Computed values

* Li$_{2}$ZnMnF$_{6}$ (R-3): r²SCAN+U V/N 11.2 A^3/atom